Simulation summary

## α-Al2O3, nearest-neighbor O_{i}–Cl_{O} pair, charge 0, spin 1/2, about C1 symmetry, nucleus: O with 4 Al at 1.82 to 2.02 Å, 3.95 Å from the atom with the most spin
r²SCAN on HSE06 geometries results
remark: this charge is never the stable one; in a test radical the isotropic part was over 25% off the all-electron value
¹⁷O isotropic hyperfine coupling constant: -30.0 MHz
electron–nuclear dipolar coupling constant T for ¹⁷O (A∥ = A_iso + 2T): -7.05 MHz

## monoclinic HfO2 (space group P21/c), Si on Hf's site next to W on Hf's site, charge 0, spin 1, about C1 symmetry, nucleus: O with 1 W at 2.03 Å and 2 Hf at 2.05 to 2.14 Å, 2.03 Å from the atom with the most spin
DD-PBE0 on HSE06 geometries results
¹⁷O isotropic hyperfine coupling constant: -1.98 MHz
electron–nuclear dipolar coupling constant T for ¹⁷O (A∥ = A_iso + 2T): -2.54 MHz
¹⁷O NQCC: 2.18 MHz
net spin within the atom's Voronoi cell: 0.044 electrons